Computed values

clean W(110) surface, reaction Mo(C6H6)2 → Mo(C6H6)* + C6H6* at a full inhibitor layer of butanethiol (bound by BuSH → C4H9S* + ½ H2; 6.1 per nm²), surface cell area 1.48 nm², p = 10 Pa; transition-state theory on r2SCAN+rVV10 (remark: not checked against measurements; a structure isn't fully relaxed; from a constrained structure, not a true saddle; the final products' energy is unknown; the inhibitors move aside, over an unknown barrier; with estimated vibrations); log10(r_net / s⁻¹) per site at 150 °C, competing reactions neglected -96.0; log10(r_net / s⁻¹) per site at 250 °C, competing reactions neglected -77.9; log10(r_net / s⁻¹) per site at 350 °C, competing reactions neglected -65.6
clean Co(0001) surface, bis(acetylacetonato)dicarbonylruthenium adsorbed, 1.47 nm² periodic slab model; transition-state theory on r2SCAN+rVV10 (remark: crowded by its periodic images; the adsorbed molecule has a nearly broken bond); Arrhenius E_des for intact molecular desorption at 250 °C 2.42 eV; log10 of the attempt frequency for molecular desorption in s⁻¹ at 250 °C 21.7; common logarithm of k_des in s⁻¹ for the molecularly adsorbed species leaving intact at 150 °C -7.1; common logarithm of k_des in s⁻¹ for the molecularly adsorbed species leaving intact at 250 °C -1.6; common logarithm of k_des in s⁻¹ for the molecularly adsorbed species leaving intact at 350 °C 2.1; common logarithm of k_des in s⁻¹ for the molecularly adsorbed species leaving intact at 450 °C 4.8
(001)-oriented monoclinic HfO2 with an aminated surface of 3.8 NH2 bridges and 3.8 OH bridges per nm², reaction MoOCl4 → MoOCl3* + Cl*, 1.06 nm² periodic slab model; r2SCAN+rVV10 (remark: the slab has a lower form); d_Mo-O (new bond, product state) 1.91 Å; d_Cl-Hf (new bond, product state) 2.61 Å
OH-terminated amorphous SiO2 (4.1 OH nm⁻²), bis(ethylcyclopentadienyl)ruthenium adsorbed on a full inhibitor layer of benzoic acid (bound by PhCOOH + OH* → C7H5O2* + H2O; 3.4 per nm²), less one molecule per cell,, 1.45 nm² periodic slab model; optB88-vdW//r2SCAN+rVV10 (remark: not checked against measurements; one patch of a glass that a learned potential made; the slab has a lower form); molecular ΔE_ads (negative for binding) -1.60 eV
non-crystalline Si3N4 with 4.3 surface NH2 and 4.3 surface NH per square nanometer, reaction NH2* + HexSH → C6H13S* + NH3 (HexSH = hexanethiol), surface cell area 1.16 nm², p = 10 Pa; transition-state theory on HSE06-D3(BJ)//r2SCAN+rVV10 (remark: not checked against measurements; its edge-sharing tetrahedra may be unusually reactive; one patch of a glass that a learned potential made; the slab has a lower form); Arrhenius activation energy of the gaseous product's desorption step, 250 °C 0.45 eV; log10 of the desorption rate constant of the gaseous product in s⁻¹ at 250 °C 10.5
hydroxylated wurtzite ZnO(0001), with 5.6 bridging OH per nm², MoCl5 adsorbed on a full inhibitor layer of (dimethylamino)trimethylsilane (bound by SiMe3(NMe2) + H* → SiC3H9* + C2H7N; 2.8 per nm²), 1.44 nm² cell; rev-vdW-DF2//r2SCAN+rVV10 (remark: not checked against measurements; the polar slab has an unscreened field); molecular ΔE_ads (negative for binding) -0.44 eV
Si(100)-(2×1), with one NH2 and one H on each dimer, and every NH2 on the same side of the row, reaction Ru(tmm)(CO)3 → Ru(tmm)(CO)2* + CO (Ru(tmm)(CO)3 = tricarbonyl(trimethylenemethane)ruthenium), 1.18 nm² cell, gas at 10 Pa; transition-state theory on ωB97M-V//r2SCAN+rVV10 (remark: not checked against measurements); Arrhenius activation energy of the gaseous product's desorption step, 250 °C 0.11 eV; log10 of the desorption rate constant of the gaseous product in s⁻¹ at 250 °C 12.8
clean Ru(0001) surface, bis(cyclopentadienyl)cobalt adsorbed on a full inhibitor layer of acetic acid (bound by AcOH → C2H3O2* + ½ H2; 7.6 per nm²), 1.57 nm² periodic slab model; r2SCAN+rVV10 (remark: not checked against measurements); molecular ΔE_ads (negative for binding) -0.36 eV
clean Cu(111) surface, reaction HfCp(OMe)3 → Hf(C5H5)(OMe)2* + OMe* (HfCp(OMe)3 = (cyclopentadienyl)trimethoxohafnium) at a full inhibitor layer of butanethiol (bound by BuSH → C4H9S* + ½ H2; 6.1 per nm²), less one molecule per cell,, 1.48 nm² periodic slab model; r2SCAN+rVV10 (remark: not checked against measurements; a product has no bond to the surface, and might desorb; includes a rearrangement of the surface; the inhibitors move aside, over an unknown barrier); reaction energy from the separated reactants to the adsorbed products 1.16 eV
bare Mo(110), reaction Si(OH)(OtBu)3 → Si(OH)(OtBu)2* + OtBu* (Si(OH)(OtBu)3 = tris(tert-butoxy)(hydroxy)silane) at a full inhibitor layer of (dimethylamino)trimethylsilane (bound by SiMe3(NMe2) → SiC5H14N* + ½ H2; 2.0 per nm²), 1.54 nm² cell; r2SCAN+rVV10 (remark: not checked against measurements; a product has no bond to the surface, and might desorb; other bonds change too; the inhibitors move aside, over an unknown barrier); reaction energy from the separated reactants to the adsorbed products 2.09 eV
amorphous MoO3 with 4.1 OH per nm² (a model of molybdenum's native oxide), carrying the product of O-H* + MoCl5 → O-MoCl4* + HCl (with that O pulled off the surface), reaction MoOCl4* + H2 → MoHCl4(OH)*, 1.46 nm² periodic slab model; optB88-vdW//r2SCAN+rVV10 (remark: not checked against measurements; from a constrained structure, not a true saddle; one patch of a glass that a learned potential made; the precursor's own reaction is doubtful); apparent activation energy relative to the separated reactants 2.16 eV
clean Pt(111) surface, reaction Ru(tmm)(CO)3 → Ru(tmm)(CO)2* + CO* (Ru(tmm)(CO)3 = tricarbonyl(trimethylenemethane)ruthenium) at a full inhibitor layer of pyridine (bound by pyridine → C5H4N* + ½ H2; 4.2 per nm²), surface cell area 1.67 nm², p = 10 Pa; transition-state theory on rev-vdW-DF2//r2SCAN+rVV10 (remark: not checked against measurements; an unconfirmed saddle; with estimated vibrations); log10(r_net / s⁻¹) per site at 150 °C, competing reactions neglected -20.6; log10(r_net / s⁻¹) per site at 250 °C, competing reactions neglected -17.1; log10(r_net / s⁻¹) per site at 350 °C, competing reactions neglected -14.6
distorted cubic TaN(100), bare, reaction [C6H6N]* + Ta(NMe2)5 → NMe2* + [C6H6N]Ta(NMe2)4* (Ta(NMe2)5 = pentakis(dimethylamido)tantalum) at a full inhibitor layer of aniline (bound by aniline → C6H6N* + ½ H2; 3.9 per nm²), 1.54 nm² periodic slab model; optB88-vdW//r2SCAN+rVV10 (remark: not checked against measurements; from a constrained structure, not a true saddle; its electronic state is in doubt; the ideal slab's distortion is peculiar to this cell); apparent activation energy relative to the separated reactants 6.80 eV; activation barrier from the adsorbed state 7.72 eV
clean TiN (100) facet, MoCl5 adsorbed on a full inhibitor layer of butanoic acid (bound by nPrCOOH → C4H7O2* + ½ H2; 5.6 per nm²), less one molecule per cell,, 1.78 nm² periodic slab model; transition-state theory on r2SCAN+rVV10 (remark: not checked against measurements; it binds more strongly between the inhibitors; the adsorbed precursor is ionized, so this holds only at about one per cell; with estimated vibrations); log10 of the attempt frequency for molecular desorption in s⁻¹ at 400 °C 16.8
hydroxylated m-ZrO2(-111) surface (4.5 bridging OH/nm²), bis(acetylacetonato)dioxomolybdenum adsorbed, surface cell area 1.33 nm², p = 10 Pa; transition-state theory on ωB97M-V//r2SCAN+rVV10 (remark: not checked against measurements; includes a rearrangement of the surface); log10 of the equilibrium fractional coverage by the intact molecule at 250 °C, ignoring reactions 0.0
bare NiSi(010), in the setting Pnma, whose b is the shortest axis, reaction MoCl5 → MoCl4* + Cl* at a full inhibitor layer of butanethiol (bound by BuSH → C4H9S* + H*; 4.4 per nm²), 1.13 nm² cell; rev-vdW-DF2//r2SCAN+rVV10 (remark: not checked against measurements; the slab has a lower form); apparent activation energy relative to the separated reactants 0.35 eV
bare amorphous Al2O3 surface, bis(ethylcyclopentadienyl)ruthenium adsorbed on a full inhibitor layer of aniline (bound by aniline → C6H6N* + H*; 2.7 per nm²), surface cell area 1.11 nm², p = 10 Pa; transition-state theory on ωB97M-V//r2SCAN+rVV10 (remark: not checked against measurements; one patch of a glass that a learned potential made; with estimated vibrations); log10 of the equilibrium fractional coverage by the intact molecule at 250 °C, ignoring reactions -0.4
model ruthenium native oxide, disordered RuO2 on Ru(0001), OH density 3.8 per nm², reaction C4H9S* → C4H9* + S* at a full inhibitor layer of butanethiol (bound by BuSH + OH* → C4H9S* + H2O; 3.8 per nm²), 1.57 nm² periodic slab model; transition-state theory on r2SCAN+rVV10 (remark: this method missed its lab check on layers' densities and losses; a structure isn't fully relaxed; its electronic state is in doubt; one patch of a glass that a learned potential made; the loss may only thin the layer; the product can fall back, so it assumes a further step that takes 1 s; the products may lie far above their lowest places; with estimated vibrations); log10(r_net / s⁻¹) per site at 150 °C, competing reactions neglected -15.8; log10(r_net / s⁻¹) per site at 250 °C, competing reactions neglected -12.8; log10(r_net / s⁻¹) per site at 350 °C, competing reactions neglected -10.8; log10(r_net / s⁻¹) per site at 450 °C, competing reactions neglected -9.3
model of the native oxide film on cobalt, wurtzite CoO(0001) with bridging OH at a surface density of 5.7 nm⁻², reaction [C4H9O3P]H* + MoCl5 → [C4H9O3P]MoCl4* + HCl at a full inhibitor layer of butylphosphonic acid (bound by BuPO3H2 → PC4H10O3* + H*; 2.8 per nm²), surface cell area 1.40 nm², p = 10 Pa; transition-state theory on optB88-vdW//r2SCAN+rVV10 (remark: not checked against measurements; a chelated product may be lower; an unconfirmed saddle; its electronic state is in doubt; the separated products may be too high; this method nearly closes the oxide's gap; with estimated vibrations); log10(r_net / s⁻¹) per site at 250 °C, competing reactions neglected 4.1; log10(r_net / s⁻¹) per site at 400 °C, competing reactions neglected 4.1; log10(r_net / s⁻¹) per site at 550 °C, competing reactions neglected 4.0